Calculated properties

DFT-PBEsol predicts that Hf at the Σ13 (510)[001] symmetric tilt grain boundary in bcc Mo (one solute atom per 0.76 nm²) (remark: the same calculation in r2SCAN missed its lab check) has a segregation energy from a substitutional site in bulk Mo (negative if bound) (most stable site) of -1.02 eV.